Computed values

compound; space group; case; method; remark; substitutional energy [eV]
SrAg2Al3; P6/mmm; Au substituting for Ag, 1 in 12; HSE; -; -0.8
CaCuIn2; Cmcm; Zr substituting for Ca, 1 in 8; r²SCAN; -; 1.1
Na2AgP; Cmcm; Cd_Na, on 1 of 16 sublattice sites; LDA; doubtful: it includes the strain energy of another functional's geometry; 1.0
Y2RuIr3Si4; P-4m2; Ge_Si (site 2 of 3), on 1 of 16 sublattice sites; HSE; -; 0.7
Ga5As3Se3; Pmm2; S_As (site 1 of 2), on 1 of 12 sublattice sites; MACE-MPA-0 (machine-learned potential); -; -0.2
cadmium mercury zinc sulfide (CdHg₃Zn₂S₆); P3m1; substitutional boron impurity at the zinc site (site 2 of 2), 1 in 6; GGA-PBEsol; doubtful; 2.8
wurtzite-stannite Cu2ZnSiS4; -; Ga_Si, on 1 of 4 sublattice sites; HSE; -; 0.8
ordered Cd0.75Zn0.25Se0.75Te0.25; Pm; Au_Zn, on 1 of 4 sublattice sites; r²SCAN+D3(BJ)+SOC; doubtful: it includes the strain energy of another functional's geometry; 2.3
LuTaO4; P2/c; Rh_Lu, on 1 of 4 sublattice sites; LDA; doubtful: it includes the strain energy of another functional's geometry; 8.3
RhCoAl2; Fm-3m; Ru_Co, on 1 of 8 sublattice sites; r²SCAN; doubtful; -0.8
Zn7Al; P-6m2; Hg substituting for Zn (site 3 of 3), 1 in 21; GGA-PBEsol; doubtful: it relaxed to a cell whose proportions differ from the given one's by over 8%; 0.2
rock-salt ZnO; Fm-3m; Ru_Zn, on 1 of 27 sublattice sites; LDA; doubtful: it includes the strain energy of another functional's geometry; 3.3
beta-HfMo2O8; -; Mo-site vanadium, on 1 of 8 sublattice sites; AM05; doubtful: it includes the strain energy of another functional's geometry; 1.0
Mg10LaPd2; Fmmm; Ca_La, on 1 of 4 sublattice sites; MACE-MPA-0 (machine-learned potential); -; 0.3
LiZnBO3; P-1; Ga_B (site 2 of 2), on 1 of 8 sublattice sites; HSE; doubtful: it includes the strain energy of another functional's geometry; 2.8
ordered ZnS0.5Se0.5; Cm; Te_S (site 1 of 3), on 1 of 9 sublattice sites; vdW-DF2; doubtful: it includes the strain energy of another functional's geometry; 1.1
MnAlF5; Cmcm; Li substituting for Mn, 1 in 6; GGA-PBEsol; -; -1.7
HfTi2Ni2Si3; Pm; Cu_Ni (5-fold site), on 1 of 8 sublattice sites; GGA-PBEsol; -; 0.9
Sr2CuGa; R3m; Ca_Sr (site 1 of 2), on 1 of 14 sublattice sites; r²SCAN+D3(BJ)-ATM; doubtful: it includes the strain energy of another functional's geometry; 0.0
Au2Ag3; I4/mmm; Zn_Ag (next to 4 Ag and 8 Au), on 1 of 15 sublattice sites; GGA-PBEsol; -; -0.3
pyrite-type PbO2; Pa-3; Hf substituting for Pb, 1 in 8; SG4; -; -7.6
2H-AgAlO2; -; As_Al, on 1 of 8 sublattice sites; r²SCAN; -; 7.6
ZrNiCuSi2; I-4m2; Nb substituting for Zr, 1 in 5; rev-vdW-DF2; doubtful: it includes the strain energy of another functional's geometry; 1.4
Pt5PdSe12; C2/m; Br_Se (site 4 of 4), on 1 of 24 sublattice sites; PET-OMat-S (machine-learned potential); doubtful: it includes the strain energy of another functional's geometry; 0.2